Calculated properties

rev-vdW-DF2 gives CH2CNCH2 adsorbed on Cu(111) a minimum bond length from adsorbed-species carbon to surface copper of 1.99 angstrom, a minimum bond length from adsorbed-species nitrogen to surface copper of 1.98 angstrom, a max. C-H bond length (adsorbate) of 1.10 angstrom, a C–C bond length in the adsorbate of 1.38 angstrom and a max. C-N bond length (adsorbate) of 1.41 angstrom.
HSE predicts that O-site C in monoclinic HfO$_2$ (at the 4e position, surrounded by 3 hafnium and 1 oxygen atoms averaging 2.19 Å away) (remark: this charge state isn't settled) has a shortest C–Hf bond length, q = -1 of 2.08 angstrom, an off-center displacement of C (charge state -1) of 0.21 angstrom, a shortest C–Hf bond length, q = -2 of 2.01 angstrom and an off-center displacement of C (charge state -2) of 0.23 angstrom.
scalar-relativistic CCSD(T) predicts that a pair of neutral N and Xe atoms in vacuum (lowest electronic state found, head-on collision, vs. center-of-mass energy) (remark: not checked against measurements) has a r$_{min}$(E = 1000 eV) of 0.4606 angstrom and a r$_{min}$(E = 3000 eV) of 0.2941 angstrom.
HSE06-D3//r2SCAN+rVV10 gives RuCp2 adsorbed on fluorinated bixbyite Y2O3(111), with 3.1 bridging F per nm² (non-dissociative adsorption, θ = 0.52 nm⁻²) (remark: not checked against measurements) an E$_{ads}$ (negative for stable adsorption) of -1.36 eV.
r²SCAN gives Si on N's site in beta-Si3N4 in P63/m (charge -1, on the N site with 3 Si at 1.73 to 1.74 Å) (remark: such values missed their lab check; the frozen core may make Si's shifts 10 to 20% too large) an initial-state shift in Si 2p core-electron binding energy (ΔCEBE) from its perfect-crystal value, for a single atom 0.5 Å from the defect center of -4.56 eV, a Si 2p core-electron binding energy shift ΔCEBE referenced to defect-free bulk (initial-state model, mean of 2 atoms at a distance of 1.9 Å from the defect centre) of -1.47 eV, an initial-state shift in Si 2p core-electron binding energy (ΔCEBE) from its perfect-crystal value, for a single atom 2.0 Å from the defect center of -1.32 eV, an initial-state shift in Si 2p core-electron binding energy (ΔCEBE) from its perfect-crystal value, for a single atom 3.0 Å from the defect center of -0.35 eV and an initial-state shift in Si 2p core-electron binding energy (ΔCEBE) from its perfect-crystal value, for a single atom 3.6 Å from the defect center of -0.28 eV.
HSE06 ΔSCF predicts that a Si atom (bonded to 2 O at 1.62 to 1.65 Å and 2 Si at 2.39 to 2.40 Å; 0.3 Å into the Si0.75Ge0.25 from the Si0.75Ge0.25/SiO2 interface at the channel's lower face) in a stack of HfO$_2$/SiO$_2$/Si$_{0.75}$Ge$_{0.25}$(001) (channel strained to Si) (remark: atoms' shifts narrowly missed their lab check; one small model of the interface; the alloy is an ordered stand-in; the frozen core made Si's shifts 12% too large in test molecules) has a Si 2p binding energy shift relative to the average inside the Si$_{0.75}$Ge$_{0.25}$ layer of 1.84 eV.
LAK predicts that N on O's site in a stack of orthorhombic Hf0.5Zr0.5O2 between W(001) electrodes with 6.0 more O per nm² (in Hf$_{0.5}$Zr$_{0.5}$O$_2$ (orthorhombic), d = 9.1 Å from the outer electrode plane at interface 2, bonded neighbors 2 Hf + 1 Zr, 7.5x10^13 cm^-2) (remark: one site in one model) has a charge state of the defect when the electrode sets the Fermi level of -1 e, a Bader charge transfer from defect to electrode, in electrons gained by the electrode of -0.41 and a Bader partial charge of N of -1.75 e.
transition-state theory on ωB97M-V//PBE0-D3(BJ) gives the gas-phase reaction W(NtBu)2(NMe2)2 + H2 → W(NtBu)2H(NMe2) + HNMe2 (remark: not checked against measurements) a log10 of the effective first-order rate constant in s⁻¹ for 100 Pa of coreactant at 200 °C of -11.5, a log10 of the effective first-order rate constant in s⁻¹ for 100 Pa of coreactant at 300 °C of -8.8 and a log10 of the effective first-order rate constant in s⁻¹ for 100 Pa of coreactant at 400 °C of -6.9.
r2SCAN with semicore states predicts that an O atom (bonded to 2 Ga and 1 Zn at 1.83 to 2.02 Å) (the lower in coupling of 2 such) in amorphous In-Ga-Zn oxide (In:Ga:Zn = 1:3:2) (defect-free, quenched sample 5) (remark: such values missed their lab check; a learned potential made the glass) has a ¹⁷O C_Q of -4.71 MHz.
harmonic transition-state theory on rev-vdW-DF2 predicts that the surface reaction MoI$_4$(ads) + SiCl$_3$(ads) → MoI$_3$(ads) + SiCl$_3$I(ads) on Si-terminated tetragonal MoSi$_2$(112) (remark: this method missed its lab check on barriers; the surface itself rearranges; only an estimate, as no saddle converged) has a log10 of the forward reaction rate per site in s⁻¹ at unit coverages and 200 °C of 0.3, a log10 of the forward reaction rate per site in s⁻¹ at unit coverages and 300 °C of 2.4, a log10 of the forward reaction rate per site in s⁻¹ at unit coverages and 400 °C of 3.9 and a log10 of the reverse rate constant in s⁻¹ at 300 °C, per site at unit coverages of -0.3.
scalar-relativistic MP2 predicts that a pair of neutral I and Hf atoms in vacuum (lowest electronic state found, head-on collision, vs. center-of-mass energy) (remark: not checked against measurements; lacks spin-orbit coupling, which matters here) has a r$_{min}$(E = 10 eV) of 1.791 angstrom, a r$_{min}$(E = 30 eV) of 1.565 angstrom and a r$_{min}$(E = 100 eV) of 1.264 angstrom.
PBE0-D3(BJ) predicts that gaseous Co(acnac)2 (acnac: 4-methylamino-3-penten-2-onato) (remark: a ground state's spin is unsure) has a μ of 3.00 D, an energy of the highest-lying occupied molecular orbital of -5.65 eV, a theoretical E$_{gap}$ (HOMO-LUMO) of 4.98 eV, a zero-point correction of 805.9 kJ mol⁻¹, a S°_298 of 624 J/(mol K) and a calculated harmonic wavenumber of the strongest IR absorption band of 1572 cm⁻¹.